| formula | space group | system | functional | average volume per atom [Å³ per atom] |
|---|---|---|---|---|
| Ag3Au3CuIn5 | P3m1, trigonal | - | HSE | 22 |
| Hf2P2PdRu | Cm, monoclinic | - | HSE | 17 |
| FeZn5 | Cmmm, orthorhombic | - | PET-OMat-S (machine-learned potential) | 14 |
| GeMnTe3 | R-3, rhombohedral | spins alternating (0001) planes | rev-vdW-DF2 | 27 |